Simulation summary

With ωB97M-V//ωB97X-D3(BJ), we obtain for gaseous Ir(CO)2(NO) (name: dicarbonyl(nitrosyl)iridium) an energy of the relaxed cation relative to the cation at the neutral geometry of -0.63 eV and an energy change of the anion on relaxation from the neutral geometry of -0.20 eV.
With ωB97M-V//ωB97X-D3(BJ), we obtain for gaseous Zn(iPr) (name: isopropylzinc) an energy of the relaxed cation relative to the cation at the neutral geometry of -0.13 eV and an energy change of the anion on relaxation from the neutral geometry of -0.03 eV.
With ωB97M-V//ωB97X-D3(BJ), we obtain for gaseous BiCl2 (name: bismuth dichloride) an energy of the relaxed cation relative to the cation at the neutral geometry of -0.11 eV and an energy change of the anion on relaxation from the neutral geometry of -0.35 eV.
With ωB97M-V//ωB97X-D3(BJ), we obtain for gaseous Si(vinyl)F (name: fluoro(vinyl)silicon) an energy of the relaxed cation relative to the cation at the neutral geometry of -0.33 eV and an energy change of the anion on relaxation from the neutral geometry of -0.22 eV.
With ωB97M-V//ωB97X-D3(BJ), we obtain for gaseous TeF3 (name: tellurium trifluoride) an energy of the relaxed cation relative to the cation at the neutral geometry of -2.22 eV and an energy change of the anion on relaxation from the neutral geometry of -0.29 eV.
Calculations on gaseous NbCl5(AsH3) (name: (arsine)pentachloroniobium) with ωB97M-V//ωB97X-D3(BJ) (remark: DFT may falsely share the charge between the ion's pieces) yield a ΔE for relaxation of the cation from the neutral geometry to a weakly bound fragment complex of -1.14 eV.
Calculations on gaseous PH2(NH2) (name: aminophosphine) with ωB97M-V//ωB97X-D3(BJ) yield an energy of the relaxed cation relative to the cation at the neutral geometry of -1.32 eV.
With ωB97M-V//ωB97X-D3(BJ), we obtain for gaseous SiCl2(NCMe) (name: (acetonitrile)dichlorosilicon) an energy of the relaxed cation relative to the cation at the neutral geometry of -0.84 eV.
Calculations on gaseous TiF4(PMe3) (name: tetrafluoro(trimethylphosphine)titanium) with ωB97M-V//ωB97X-D3(BJ) yield a ΔE for relaxation of the cation from the neutral geometry to a weakly bound fragment complex of -1.79 eV and an energy change of the anion on relaxation from the neutral geometry of -0.84 eV.
With ωB97M-V//ωB97X-D3(BJ), we obtain for gaseous Hf(OEt)3 (name: triethoxohafnium) an energy of the relaxed cation relative to the cation at the neutral geometry of -0.31 eV and an energy change of the anion on relaxation from the neutral geometry of 0.00 eV.
Calculations on gaseous SnF (name: tin monofluoride) with ωB97M-V//ωB97X-D3(BJ) yield an energy of the relaxed cation relative to the cation at the neutral geometry of -0.06 eV and an energy change of the anion on relaxation from the neutral geometry of -0.07 eV.
With ωB97M-V//ωB97X-D3(BJ), we obtain for gaseous ZnHF (name: fluorohydridozinc) an energy of the relaxed cation relative to the cation at the neutral geometry of -0.39 eV.
Calculations on gaseous AlF(NH2) (name: amidofluoroaluminium) with ωB97M-V//ωB97X-D3(BJ) yield an energy of the relaxed cation relative to the cation at the neutral geometry of -0.96 eV and an energy change of the anion on relaxation from the neutral geometry of -0.26 eV.
With ωB97M-V//ωB97X-D3(BJ), we obtain for gaseous Hf(OMe)4(AsH3) (name: (arsine)tetramethoxohafnium) an E(cation//rearranged cation) − E(cation//neutral) of -2.16 eV.
Calculations on gaseous BI (name: boron monoiodide) with ωB97M-V//ωB97X-D3(BJ) yield an energy of the relaxed cation relative to the cation at the neutral geometry of -0.23 eV and an energy change of the anion on relaxation from the neutral geometry of -0.21 eV.
Calculations on gaseous Hf(MeCp)(NMe2)3 (name: tris(dimethylamido)(methylcyclopentadienyl)hafnium) with ωB97M-V//ωB97X-D3(BJ) yield an energy of the relaxed cation relative to the cation at the neutral geometry of -0.48 eV.